Task: estimate the r²SCAN result for tetragonal GaMoZr$_4$ in P4/mcc, no. 124.
Answer: crystal density 7.104 g/cc, mean NN distance 2.816 Å, unit cell dimension a 6.799 Å, unit-cell parameter c 5.365 Å and mean distance between the zirconium site and the 15 closest atoms 3.285 Å

Task: estimate the PET-OMat-S (machine-learned potential) result for trigonal Ir$_3$CoGe$_2$ in P3m1, no. 156.
Answer: lowest q = 0 optical phonon frequency ν$_{opt}$ (minus sign if imaginary) 50.73 1/cm

Task: estimate the GGA-PBEsol result for trigonal ordered Mg$_{0.2}$Hg$_{0.8}$S in P3m1, no. 156.
Answer: volume 24.9 Å³/atom

Q: What does GGA-PBEsol give for trigonal ordered Mg$_{0.5}$Cd$_{0.25}$Zn$_{0.25}$S in P3m1, no. 156 ((0001) plane strained biaxially by +1.2%)?
A: The effective mass of electrons is 0.20 m_e.

When UGeTe (I4/mmm) is measured, the ordered moment is 1.5 μB (UGeTe type, for U).
Task: estimate the LDA result for tetragonal UGeTe in I4/mmm, no. 139.
Answer: electronic density of states near the Fermi level (within about 0.2 eV) 2.180 states/eV per atom, spin polarization near the Fermi level 75.03 % and largest local magnetic moment (spin contribution) 1.470 μ_B

Task: estimate the RPA@r2SCAN result for CoN in Fm-3m.
Answer: energy difference ΔE with respect to the zincblende phase 144.1 meV per atom

Q: What does HSE give for rhombohedral Cd$_3$PbS$_3$Se in R3m, no. 160 (pressure: 6 GPa)?
A: The volume change is -9.392 %.

Task: estimate the r2SCAN+rVV10 result for monoclinic TlH$_2$N in P2$_1$/m, no. 11 ((001) plane strained biaxially by +1%) (remark: doubtful: a label or description may not fit the structure that was computed).
Answer: volume 13.4 Å³/atom

Q: What does LAK give for rhombohedral As$_2$SSe$_2$ in R-3m, no. 166 (-1.2% uniaxial strain parallel to [11-20]) (remark: doubtful)?
A: The effective mass of electrons is 0.23 m_e.

Task: estimate the HSE result for tetragonal CdRbCl$_2$Br in P4/mmm, no. 123.
Answer: crystal density 3.797 g/cc, mean NN distance 2.869 Å, unit cell dimension a 5.244 Å, unit-cell parameter c 5.545 Å and mean distance between the rubidium site and the 12 closest atoms 3.780 Å

Task: estimate the GGA-PBEsol result for tetragonal CuPt$_6$Fe in P4/mmm, no. 123.
Answer: unit cell dimension a 3.852 Å, unit-cell parameter c 7.667 Å, crystal density 18.83 g/cc and mean NN distance 2.712 Å

Q: What does r²SCAN give for orthorhombic AgLi$_2$NaI$_4$ in Ama2, no. 40?
A: The direction-averaged hole mass m$_h$ (harmonic mean) is 0.868 m_e and the ΔE relative to the I-42m configuration is -1.220 meV per atom.

Task: estimate the PBEsol+D3(BJ) result for tetragonal ordered AuCd$_{0.5}$Zn$_{0.5}$ in P4/mmm, no. 123 (optimized from a Cmmm geometry) (remark: doubtful).
Answer: average Fermi velocity 14.34 10⁵ m/s

Q: What does TPSS give for tetragonal InMn in P4/mmm, no. 123?
A: The volume is 17.1 Å³/atom.

Task: estimate the r2SCAN+D3(BJ) result for monoclinic W$_3$VS$_4$Te$_4$ in Pm, no. 6.
Answer: mean distance between the vanadium site and the 6 closest atoms 2.518 Å

Q: What does PET-OMat-S+D3(BJ) (machine-learned potential) give for tetragonal copper(II) metaarsenite in P4$_2$/mbc, no. 135 ((110) plane strained biaxially by -1.5%)?
A: The E$_{strained}$ − E$_{unstrained}$ is 2.016 meV per atom and the direction-averaged in-plane stress σ$_{ip}$ (positive for tension) is -1.368 GPa.

Q: What does PET-OMat-S (machine-learned potential) give for Hg3Mg4S3Te4 in R3m?
A: The volume is 30.6 Å³/atom.

Q: What does GGA-PBEsol give for RePt3 in P63/mmc?
A: The volume is 14.9 Å³/atom.

Task: estimate the HSE result for TaW3Cu2 in Cmmm (-1.5% uniaxial strain along [010]).
Answer: electronic density of states near the Fermi level (within about 0.2 eV) 0.535 states/eV per atom, E$_{strained}$ − E$_{unstrained}$ 2.487 meV per atom and σ$_{uniaxial}$ (tensile > 0) -3.488 GPa

Q: What does GGA-PBEsol give for hexagonal RuTi$_6$TeSe in P-62c, no. 190?
A: The electronic density of states near the Fermi level (within about 0.4 eV) is 0.944 states/eV per atom, the polycrystalline shear modulus in the Voigt-Reuss-Hill approximation is 61.68 GPa, the Hill-averaged Young's modulus is 161.4 GPa, the highest Γ-point phonon frequency of the simulation cell is 311.1 1/cm, the ΔE relative to the P-6 configuration is 19.80 meV per atom and the isotropic Poisson ratio (VRH) is 0.309.

Q: What does PET-MAD-S 1.6 (machine-learned potential) give for orthorhombic Sc$_4$N$_2$Te$_3$ in Pnma, no. 62 (-1.5% uniaxial strain parallel to [100])?
A: The volume is 22.5 Å³/atom.

Task: estimate the LDA result for hexagonal Co$_3$Rh in P-6m2, no. 187.
Answer: average Fermi velocity 2.601 10⁵ m/s, spin polarization near the Fermi level -4.57 % and largest local magnetic moment (spin contribution) 1.661 μ_B

Q: What does SevenNet-l3i5 (machine-learned potential) give for BaSrNb4O12 in P2/m?
A: The volume is 14.2 Å³/atom.

Q: What does HLE16 give for trigonal Pt$_3$Ti$_2$ZrSi$_3$ in P3m1, no. 156 ((0001) plane strained biaxially by -2%)?
A: The direction-averaged hole mass m$_h$ (harmonic mean) is 0.730 m_e.